Calculated properties

r²SCAN+rVV10 predicts that LiAlPo₂ [I4̄2d] has a dNN(Al–Po) of 2.72 Å and a dNN(Li–Po) of 2.82 Å.
r²SCAN gives NiRh₃Zn₄ [P4/mmm] a dNN(Ni–Zn) of 2.50 Å and a dNN(Rh–Zn) of 2.56 Å.